DFT results

Q: What does transition-state theory on HSE06-D3(BJ)//r2SCAN+rVV10 with a ωB97M-V cluster correction give for the reaction O-H* + O-MoCl4* → (O)2MoCl3* + HCl (later ligand exchange; following O-H* + MoCl5 → O-MoCl4* + HCl; the grafted Mo is bonded to one O and one OH of the surface) on amorphous SiO2 with 4.1 OH per nm² (1.45 nm² cell) (remark: r2SCAN+rVV10 missed its lab check on barriers; a higher saddle may lie on the way; one patch of a glass that a learned potential made; the products lie above the transition state)?
A: The decadic logarithm of the kinetic constant for passing over the barrier, k in s⁻¹, at 100 °C is 4.7, the decadic logarithm of the kinetic constant for passing over the barrier, k in s⁻¹, at 200 °C is 6.3, the decadic logarithm of the kinetic constant for passing over the barrier, k in s⁻¹, at 300 °C is 7.3 and the decadic logarithm of the kinetic constant for passing over the barrier, k in s⁻¹, at 400 °C is 8.0.

Q: What does transition-state theory on HSE06-D3(BJ)//r2SCAN+rVV10 with a CCSD(T) cluster correction give for the reaction Si2H6(g) → SiH3* + SiH3* (dissociative adsorption) at the two atoms of one dimer (bare Si and bare Si) on 2×1-reconstructed Si(001), otherwise Br-terminated (surface cell area 2.36 nm²) (remark: r2SCAN+rVV10 missed its lab check on barriers)?
A: The log10[k(800 °C)/s⁻¹], starting from the adsorbed state is 8.1 and the log10[k(1000 °C)/s⁻¹], starting from the adsorbed state is 8.8.

Q: What does transition-state theory on rev-vdW-DF2//r2SCAN+rVV10 give for the reaction AsH3(g) → AsH2* + H* (dissociative adsorption) at neighbouring atoms of two dimers in one row (bare Ge and bare Ge) on bare Si(001)-2×1 surface (surface cell area 2.36 nm²) (remark: r2SCAN+rVV10 missed its lab check on barriers; a state with two lone dangling bonds may have a lower, spin-polarized form)?
A: The log10[k(800 °C)/s⁻¹], starting from the adsorbed state is 10.5 and the log10[k(1000 °C)/s⁻¹], starting from the adsorbed state is 10.8.

Q: What does transition-state theory on r2SCAN+rVV10 give for the etch step *MoF3 + *F → MoF4(g) (the Mo is an adatom, and takes F from the terrace) on Mo(110) whose terrace holds 0.9 F atoms per nm² (surface unit cell of 1.12 nm²) (remark: not checked against measurements; a structure isn't fully relaxed; the path was followed in a higher electronic state; the products lie above the transition state)?
A: The decimal logarithm of the rate constant for surmounting the barrier (s⁻¹) at T = 25 °C is 4.7, the decimal logarithm of the rate constant for surmounting the barrier (s⁻¹) at T = 250 °C is 8.1 and the decimal logarithm of the rate constant for surmounting the barrier (s⁻¹) at T = 600 °C is 9.9.

Task: estimate the transition-state theory on RPBE//r2SCAN+rVV10 result for the reaction C5H5* + H* → CpH (ligand's removal by adsorbed hydrogen; following CpH → C5H5* + H*) on pristine Rh(111) surface (surface cell area 0.99 nm²) (remark: not checked against measurements; its electronic state is in doubt; r2SCAN+rVV10's magnetism here may be an artefact; the products lie above the transition state).
Answer: decadic logarithm of the kinetic constant for passing over the barrier, k in s⁻¹, at 100 °C 1.2, decadic logarithm of the kinetic constant for passing over the barrier, k in s⁻¹, at 200 °C 3.8, decadic logarithm of the kinetic constant for passing over the barrier, k in s⁻¹, at 300 °C 5.4 and decadic logarithm of the kinetic constant for passing over the barrier, k in s⁻¹, at 400 °C 6.6